Computed values

compound; space group; case; method; conduction band minimum below the vacuum level [eV]
MgZnSe2; I-42d; (110) surface, 6.2 Å film; r²SCAN; 3.23